Computed values

At the r2SCAN+U level, delafossite EuCuO₂ shows a magnetic moment at the Eu site of 6.02 Bohr magnetons, a magnetic moment at the Cu site of -0.05 Bohr magnetons and a magnetic moment at the O site of -0.08 Bohr magnetons.
According to DFT-r2SCAN, MnCuAuZn in F4̄3m has a magnetic moment at the Mn site of 4.03 Bohr magnetons, a magnetic moment at the Cu site of 0.04 Bohr magnetons, a magnetic moment at the Au site of 0.07 Bohr magnetons and a magnetic moment at the Zn site of -0.04 Bohr magnetons.
According to DFT-r2SCAN, Fe₂NiPt₃ in P4/mmm has a magnetic moment at the Fe site of 3.28 Bohr magnetons and a magnetic moment at the Ni site of 0.96 Bohr magnetons.
According to DFT-r2SCAN, Ni₂IrB in Cmcm has a magnetic moment at the Ni site of 0.25 Bohr magnetons and a magnetic moment at the Ir site of 0.19 Bohr magnetons.
At the DFT-r2SCAN level, CsAg₂P₆O₁₈ in C2/m shows a magnetic moment at the Ag site of 0.27 Bohr magnetons.
At the r2SCAN+rVV10 level, C₃₆H₂₈CuN₂O₂ in P1̄ shows a magnetic moment at the N site of 0.05 Bohr magnetons, a magnetic moment at the Cu site of 0.62 Bohr magnetons and a magnetic moment at the O site of 0.07 Bohr magnetons.
According to DFT-r2SCAN, Hf₃Fe₂In₃ in P6̄2m has a magnetic moment at the Hf site of -0.29 Bohr magnetons and a magnetic moment at the Fe site of 2.08 Bohr magnetons.
According to DFT-r2SCAN, Ti₃Fe₈Ga in R3m has a magnetic moment at the Ga site of -0.09 Bohr magnetons.
According to DFT-r2SCAN, La₂PuS₃ in P3̄m1 has a magnetic moment at the Pu site of 5.04 Bohr magnetons.
According to r2SCAN+U, TlIn2UI6 in R3 has a magnetic moment at the U site of 2.86 Bohr magnetons.
At the r2SCAN+rVV10 level, Rb₂CdUTe₄ in P2/m shows a magnetic moment at the U site of 2.23 Bohr magnetons.
At the DFT-r2SCAN level, EuYbCu₂Sb₂ in P3̄m1 shows a magnetic moment at the Eu site of 6.90 Bohr magnetons and a magnetic moment at the Yb site of -0.06 Bohr magnetons.